Simulation summary

Ni5Al (10-10) in P-62m, #189, thickness t = 7.4 Å by PBEsol -> electron work function 4.6 eV
CaYCuTe3 (010) in P2_1/m, #11, thickness t = 8.4 Å by BLYP (remark: doubtful: it includes the strain energy of another functional's geometry) -> surface energy γ 0.4 J m-2
Fe5Pt4Ni7 in Pmmm, #47, Al at the Fe position (site 2 of 3), 20% Al-doped by HSE06 -> electronic density of states near the Fermi level (within about 0.4 eV) 0.210 states/eV per atom, electron spin polarization in an energy window around E_F -18.59 %, total spin magnetic moment of the cell 20.21 μB, maximum local spin moment 3.610 μB
Sn2PtS5Se, neutral missing S atom (site 3 of 5) in a sheet, calculated in a cell of 27 atoms by HSE12 -> theoretical largest eigenvalue gap in the neighborhood of the Fermi level 2.095 eV, theoretical E_gap (HOMO-LUMO) 2.095 eV
CdGeAsP in I212121 by TPSSh -> median optical excitation energy 4.006 eV
InAl2BAs4 in R3m, #160, neutral antisite As on the Al sublattice (site 2 of 2), pure-element reservoirs, 32-atom supercell by MACE-MPA-0 (machine-learned potential) -> formation enthalpy 1.8 eV
Sr2IrZn (11-20) in R3m, #160, thickness t = 19.5 Å by r²SCAN -> nearest-neighbor distance averaged over all atoms 2.779 Å, slab thickness d between the centres of the outermost atoms 17.46 Å, smallest interatomic separation 2.415 Å
BiSb3Se4Te2 in Cm by r2SCAN+D3(BJ) -> enthalpy of formation -0.2 eV atom⁻¹
Au3Ag7 (100) in C2/m, #12, thickness t = 7.9 Å by EAM (force field) -> surface energy γ 1.1 J m-2
InGa3TeSe3 in P3m1, Cl substituting for Se (site 2 of 3), 1 in 12 by rVV10 -> substitutional energy 0.1 eV
Sr2Pt4Ga3Sn in P-4m2, neutral Pt vacancy (site 1 of 3), 30-atom cell, from the pure elements by PBEsol -> formation enthalpy 1.2 eV
SnW2MoS8 in Pmm2, #25, P at the S position (next to 1 Mo and 2 W), on 1 of 16 sublattice sites by r2SCAN+D3(BJ) -> lattice parameter along the a axis 3.269 Å, cell parameter along the b axis 12.03 Å, lattice parameter c 5.838 Å, average of the 3 shortest interatomic distances from the doping site 2.437 Å, per-atom volume change ΔV/V_0 -0.641 %
CaLaAgTe3 in P21/m, (010) surface, 8.7 Å film by HSE12s -> ionization potential (IP) 5.3 eV
FeCoSn2 in P4/mmm, #123 by PBEsol -> magnetization M 0.3 μ_B/atom
V2Si2O7 in C2/m, #12 by r²SCAN (remark: doubtful) -> theoretical largest eigenvalue gap in the neighborhood of the Fermi level 0.760 eV, theoretical E_gap (HOMO-LUMO) 0.459 eV
FeCo3N4 in P-43m by LDA (remark: doubtful: the cell and its end members may not have kept one structure) -> excess enthalpy over a mechanical mixture of F-43m CoN and F-43m FeN -15.34 meV atom⁻¹
Sc6As2S in C2/m, (110) surface, 3.5 Å film by HSE06 -> electronic density of states near the Fermi level (within about 0.2 eV) 0.794 states/eV per atom
Co3Zn in R-3m, #166 by PBEsol -> mean atomic volume 11 Å³/atom
Ta6Mo5Co in Immm by MACE-MPA-0 (machine-learned potential) (remark: without LO-TO splitting) -> ω_max(Γ) 235 cm⁻¹
GdCuO2 (11-20) in R-3m, #166, thickness t = 5.4 Å by HSE06 -> theoretical E_gap 2.7 eV
CoTeI, neutral missing Co atom in a sheet, calculated in a cell of 36 atoms by HISS (remark: doubtful: the cells may be in different spin or electronic states, so their differences needn't come from the stated change) -> ionization potential (IP) 5.6 eV
Cs2ZrCl6 in Fm-3m, (110) surface, 14.6 Å film by HSE06 -> nearest-neighbor distance averaged over all atoms 2.729 Å, slab thickness d between the centres of the outermost atoms 14.65 Å, smallest interatomic separation 2.432 Å
BaYAgTe3 in Cmcm, #63, Sb at the Te position (3-fold site), on 1 of 18 sublattice sites by LDA (remark: doubtful: it includes the strain energy of another functional's geometry) -> substitutional energy 1.6 eV
CaCu2Al2 (100) in I4/mmm, #139, thickness t = 4.1 Å by HISS -> electron work function 3.5 eV
PtPdTe2Se2 in P21/c, (010) surface, 13.0 Å film by PBEsol -> electron work function 4.8 eV
Al2GaB3N6 in P31m by B3LYP -> theoretical largest eigenvalue gap in the neighborhood of the Fermi level 5.952 eV, theoretical E_gap (HOMO-LUMO) 5.952 eV
AuGaSe2 (101) in P4_2/m, #84, thickness t = 4.4 Å by HSE06 -> theoretical lowest direct band-gap energy E_dir 3.006 eV
Cd4SSe3 in C2/m, #12, neutral missing Se atom (site 1 of 2), pure-element reservoirs, 32-atom supercell by r2SCAN+D3(BJ)-ATM (remark: doubtful: it includes the strain energy of another functional's geometry) -> formation enthalpy 2.5 eV
Au2Al, thin film exposing the (001) face, t ≈ 11 Å, outermost Au atoms replaced with Ag by PBEsol -> nearest-neighbor distance averaged over all atoms 2.664 Å, out-of-plane distance between the outermost atoms 9.003 Å, minimum distance d_min from a substitution site to any atom in the rest of the slab 2.696 Å
Ba2Rh5Ge4 in Fmmm, neutral Ba vacancy, 33-atom cell by r2SCAN+SOC -> electronic density of states near the Fermi level (within about 0.4 eV) 0.375 states/eV per atom
SrMgZn (101) in P4/nmm, #129, thickness t = 7.9 Å by HSE06 -> electron work function 3.3 eV
FePt3 in P4/mmm, Cr substituting for Fe, 1 in 8 by PET-OMat-S (machine-learned potential) -> substitutional energy -0.1 eV